DFT results

CuFe2S3 (#62), neutral Cu monovacancy (V_Cu), 24-site supercell, all Δμ = 0 relative to the elemental phases; AM05 (remark: doubtful: it includes the strain energy of another functional's geometry); formation energy: 0.70 eV
Cr2Rh3 (#139), neutral He interstitial defect (He_i), Cr-rich limit, 25-atom supercell; r2SCAN meta-GGA; formation energy: 4.34 eV
Cr2RhN (P-6m2), neutral Rh vacancy, 36-atom cell, from the pure elements; DFT-LDA (remark: doubtful: it includes the strain energy of another functional's geometry); formation energy: 3.63 eV
CaC6 (#194), neutral Ca monovacancy (V_Ca), Ca-rich limit, 42-atom supercell; r2SCAN meta-GGA (remark: doubtful); formation energy: 0.79 eV
Cd3Hg3SeTe5 (P1), neutral Hg vacancy (next to 4 Te), 24-atom cell, from the pure elements; DFT-LDA (remark: doubtful: it includes the strain energy of another functional's geometry); formation energy: 2.28 eV
Sr2LuWO6 (#12), neutral Sr self-interstitial (Sr_i), 30-site supercell, all Δμ = 0 relative to the elemental phases; r2SCAN meta-GGA (remark: doubtful: two programs disagree under PBEsol); formation energy: 5.39 eV
CoPTe (#31), neutral antisite Te on the P sublattice (Te_P), 24-site supercell, all Δμ = 0 relative to the elemental phases; r2SCAN meta-GGA; formation energy: 1.17 eV
Zr7TiN8 (#123), neutral Zr monovacancy (V_Zr) (site 2 of 3), 32-site supercell, all Δμ = 0 relative to the elemental phases; r²SCAN+SOC (remark: doubtful); formation energy: 3.14 eV
Mo2CrPtN (#123), neutral Mo monovacancy (V_Mo), 30-site supercell, all Δμ = 0 relative to the elemental phases; r2SCAN meta-GGA (remark: doubtful); formation energy: 0.88 eV
Ta5BGe3 (#193), neutral Ta monovacancy (V_Ta) (17-fold site), 36-site supercell, all Δμ = 0 relative to the elemental phases; GGA-PBEsol; formation energy: 2.31 eV
MgZn3SeTe3 (#8), neutral Te monovacancy (V_Te) (next to 4 Zn), 32-site supercell, all Δμ = 0 relative to the elemental phases; GGA-PBEsol; formation energy: 3.32 eV
ScHf3Zn8 (#156), neutral Zn monovacancy (V_Zn) (site 4 of 4), 36-site supercell, all Δμ = 0 relative to the elemental phases; r²SCAN+SOC (remark: doubtful: it includes the strain energy of another functional's geometry); formation energy: 2.00 eV
TaV5C6 (#12), neutral C monovacancy (v_C) (site 2 of 2), 36-site supercell, all Δμ = 0 relative to the elemental phases; r2SCAN meta-GGA; formation energy: -0.21 eV
Ba3MgTaNbO9 (#156), neutral Ba self-interstitial (Ba_i), 30-site supercell, all Δμ = 0 relative to the elemental phases; BLYP (remark: doubtful: it includes the strain energy of another functional's geometry); formation energy: 10.24 eV
Hf4FeIr3 (#139), neutral antisite Fe on the Hf sublattice (Fe_Hf), 32-site supercell, all Δμ = 0 relative to the elemental phases; GGA-PBEsol; formation energy: 1.91 eV
Nb4AsP3 (#7), neutral antisite P on the As sublattice (P_As), 32-site supercell, all Δμ = 0 relative to the elemental phases; GGA-PBEsol; formation energy: -0.77 eV
Ti2ZnGa (#123), neutral Zn monovacancy (V_Zn), 32-site supercell, all Δμ = 0 relative to the elemental phases; PET-MAD-S 1.6 (machine-learned potential); formation energy: 2.00 eV
BaFeRhP2 (I-4m2), neutral Fe-on-Rh antisite, 25-atom cell, from the pure elements; r2SCAN meta-GGA; formation energy: 0.72 eV
Hf3ZrO8 (#111), neutral O monovacancy (V_O) (4-fold site), 24-site supercell, all Δμ = 0 relative to the elemental phases; r2SCAN meta-GGA; formation energy: 6.54 eV
KAgSe (#129), neutral K monovacancy (V_K), 24-site supercell, all Δμ = 0 relative to the elemental phases; DFT-LDA; formation energy: 2.28 eV
Sr2Au4Zn3Ga (#115), neutral antisite Ga on the Au sublattice (Ga_Au) (site 2 of 3), 30-site supercell, all Δμ = 0 relative to the elemental phases; GGA-PBEsol; formation energy: 0.31 eV
CaAg2SnS4 (#121), neutral antisite S on the Sn sublattice (S_Sn), 32-site supercell, all Δμ = 0 relative to the elemental phases; GGA-PBEsol; formation energy: 3.21 eV
MgZn6O7 (Imm2), neutral Zn vacancy (site 1 of 3), 28-atom cell, from the pure elements; SevenNet-0 (machine-learned potential); formation energy: 5.59 eV
Ti6IrPd (#200), neutral Pd monovacancy (V_Pd), 32-site supercell, all Δμ = 0 relative to the elemental phases; GGA-PBEsol; formation energy: 4.27 eV